First-principles data

| formula | space group | case | method | remark | surface energy [J/m²] |
|---|---|---|---|---|---|
| SrAl₅ | P6/mmm, no. 191 | (202̄1) slab | r2SCAN+rVV10 | - | 0.9 |
| InSbSe | Pm | (010) surface | r2SCAN+rVV10 | perhaps lowered by a distortion | 0.7 |
| Sc₅Ge₃N | P6₃/mcm, no. 193 | (0001) slab | r2SCAN | - | 1.5 |
| calcite LuBO₃ | - | (011̄2) slab | r2SCAN+rVV10 | - | 1.3 |
| GeSi₇O₁₆ | P3₁21, no. 152 | (101̄0) slab | r2SCAN | perhaps lowered by a distortion | 2.2 |
| Sc₄Ir₇Ga₆ | Im3̄m, no. 229 | (111) slab | r2SCAN+rVV10 | - | 1.9 |
| Y₂Rh₃Ge | R3̄m, no. 166 | (101̄4) slab | r2SCAN | - | 1.7 |
| Sc₅Ni₄Si₆ | Immm, no. 71 | (013) slab, spin polarisation off | r2SCAN | - | 1.7 |
| Sc₈V₇WO₃₂ | P1, no. 1 | (010) slab | r2SCAN | may be polar | 0.6 |
| Y₂NiRh₄B₄ | Fmmm, no. 69 | (011) slab, spin polarisation off | r2SCAN | - | 1.9 |
| Pd₂Au₃In₃ | P6̄2m, no. 189 | (101̄1) slab | RPBE | - | 0.6 |
| ErZr2Fe9 | R-3m | (02-21) surface | r2SCAN | - | 2.2 |
| La₄AgO₇ | C2/m, no. 12 | (111) slab | r2SCAN | - | 0.8 |
| Cu7AuP8N16 | I-4 | (100) surface | r2SCAN | - | 1.6 |
| alpha′-Ga₂S₃ | Cc, no. 9 | (101̄) slab | r2SCAN | - | 0.5 |
| CoSi15N32 | R-3 | (02-21) surface | r2SCAN | - | 2.4 |